Calculated properties

compound  symmetry  functional  result
Ir2SnTi  I4/mmm, No. 139  r2SCAN  Fermi-level density of states 0.15 per eV per atom
CoCuO8S2  P2_1/c, No. 14  r2SCAN+U  K0 69 GPa
double perovskite CoIrLa2O6  -  r2SCAN+U  Co local moment 2.60 μ_B; Ir local moment 0.49 μ_B
BaP2Pt2  I4/mmm, No. 139  r2SCAN  interband ε2 at 3 eV 7.0; interband ε2 at 5 eV 6.2
Na2GdIO6  P21/c  r2SCAN  Gd spin moment magnitude (with SOC) 6.81 μ_B
Au3Ba4  C2/m, No. 12  r2SCAN  volume-normalized absorption cross section of a small nanosphere in water (400–700 nm) 55 μm²/μm³; volume-normalized absorption cross section of a small nanosphere in water (700–1350 nm) 7.2 μm²/μm³
Ca2ClFeO3  P4/nmm, No. 129  r2SCAN+U  magnetic moment per atom 0.00 μB per atom
Pd12Sn3Sb  P4/mmm  r2SCAN  G-modulus 59.7 GPa; elastic modulus (E) 160 GPa; Poisson's ratio ν 0.34; volumetric mass density 11.3 g/cc; bulk modulus 166 GPa; A^U 0.16
AgO24P6Ti4  P-1, No. 2  r2SCAN  O 2p PDOS per atom integrated over occupied states 5.0; O 2p-band center vs. VBM (occupied states) -3.00 eV
GaLa2Pd4Sn3  P-4m2, No. 115  r2SCAN  Fermi-level density of states 0.57 per eV per atom
K2Mn(SO4)2·2H2O  P-1, No. 2  r2SCAN+U  formation energy relative to the convex hull 0.0 meV/atom; volumetric mass density 2.66 g/cc
Au2Zn  P63/mmc  r2SCAN  shortest Au–Zn distance 2.59 Å; Au–Au nearest-neighbor distance 2.82 Å
BaO17Si5Y4  P2_1/m, No. 11  r2SCAN  shortest Si–O distance 1.61 Å; shortest Y–O distance 2.20 Å; shortest Ba–O distance 2.68 Å
NiPt2Si2  P-1  r2SCAN  single-crystal elastic constant C44 46.5 GPa; single-crystal elastic constant C55 18.4 GPa; single-crystal elastic constant C66 80.7 GPa; single-crystal elastic constant C14 2.8 GPa; single-crystal elastic constant C15 -4.2 GPa; single-crystal elastic constant C16 -0.8 GPa
Ga3InTi12  Pmmm, No. 47  r2SCAN  K0 113 GPa
CoMgO4Pd  Imma, No. 74  r2SCAN+U  shortest Mg–O distance 1.96 Å; shortest Pd–O distance 2.01 Å; shortest Co–O distance 2.04 Å
Br8Ga2U  C2/m, No. 12  r2SCAN+rVV10  magnetic moment per atom 0.18 μB per atom
AlCaGaSr  Amm2, No. 38  r2SCAN  resistivity–mean free path product along the worst axis 31.8 ×10⁻¹⁶ Ω m²
Rh6CuZn  C2/m  r2SCAN  Rh 4d PDOS per atom integrated over occupied states 8.3; band center ε_4d − EF of occupied Rh states -2.78 eV; Cu 3d PDOS per atom integrated over occupied states 9.7; band center ε_3d − EF of occupied Cu states -2.62 eV; Zn 3d PDOS per atom integrated over occupied states 10; band center ε_3d − EF of occupied Zn states -7.12 eV
rhombohedral FNdO  R-3m, No. 166  r2SCAN  bulk-to-shear modulus ratio 2.15; longitudinal speed of sound 5.71 km/s; transverse sound velocity 3.06 km/s; average elastic wave velocity vm 3.41 km/s; ΘD 413 K; theoretical minimum κL 1.1 W/m·K
AgP3S6  P2/c, No. 13  r2SCAN+rVV10 shifted to the HSE06 gap  refractive index nearly perpendicular to (100) at a wavelength of 589 nm 2.60; refractive index nb at 589 nm 2.91; refractive index n for 589 nm light polarised at 9° to the c axis 3.37
LaCu2AsN  Cmcm  r2SCAN  Vzz(La) 17.9 ×10²¹ V/m²; EFG asymmetry parameter η at the La site 0.73; absolute value of eQV_zz/h at the lanthanum nucleus 88.9 MHz; highest pure quadrupole resonance frequency of lanthanum 18.0 MHz; Vzz(Cu) -4.95 ×10²¹ V/m²; EFG asymmetry parameter η at the Cu site 0.16
HgS2Zn  R3m, No. 160  r2SCAN  G-modulus 22.0 GPa; elastic modulus (E) 59.4 GPa; Poisson's ratio ν 0.35; volumetric mass density 6.06 g/cc; bulk modulus 65.6 GPa; A^U 1.1
Ag2F2SSr2Te  P4mm, No. 99  r2SCAN shifted to the HSE06 gap  computed E_onset − Eg 0.05 eV; direct absorption onset at α = 10 μm⁻¹ 3.90 eV; 589 nm absorption coefficient due to k-conserving transitions 2.0 per μm; ideal solar cell efficiency η (thickness L = 0.5 μm, direct absorption) 22.1 %
CuAs  P63/mmc  r2SCAN  average volume per atom 15.8 A^3/atom
Fe2IrPd  P4/mmm  r2SCAN  average interband contribution to Im(ε) in the 800–2500 nm range 41
Ac3FeGa2O9  P-3m1, No. 164  r2SCAN+U  conduction-band density-of-states effective mass 7.1 m₀; Nc at room temperature 4.7e+20 cm⁻³; energy difference from the first conduction band to the next with the same spin 0.04 eV; effective mass of holes 1.1 m₀; valence band DOS mass 2.3 m₀; effective DOS Nv (T = 300 K) 8.6e+19 cm⁻³
Ca4LaAg5  P4/mmm  r2SCAN  ΔHf -0.28 eV per atom
Hf2FeAl3  R-3m  r2SCAN  Vzz(Al) -1.47 ×10²¹ V/m²; EFG asymmetry parameter η at the Al site 0.28; absolute value of eQV_zz/h at the aluminum nucleus 5.22 MHz; highest pure quadrupole resonance frequency of aluminum 1.54 MHz
Ga6Hf2Mn  C2/m, No. 12  r2SCAN  shortest Mn–Ga distance 2.43 Å; shortest Hf–Ga distance 2.79 Å
BaCa2PdSr  P4/mmm, No. 123  r2SCAN  optical dielectric constant (real part, 633 nm) -6.3; ε″(633 nm) 7.2
C14H14CdN4S2  P2_1/c, No. 14  r2SCAN+rVV10  ⟨V_Bader⟩(Cd) 15.5 Å³; ⟨V_Bader⟩(C) 10.6 Å³; ⟨V_Bader⟩(N) 16.6 Å³; ⟨V_Bader⟩(H) 6.6 Å³; ⟨V_Bader⟩(S) 30.5 Å³